First-principles data

Ti3IrPdIn3 (P-6, #174), Zr-on-Ti substitution (Zr_Ti), substitution level 1/9; vdW-DF2 (remark: doubtful: it includes the strain energy of another functional's geometry); energy of substitution: -0.31 eV
InNbO4 (P2/c, #13), Pt-on-In substitution (Pt_In), substitution level 1/8; HSE06; energy of substitution: 4.43 eV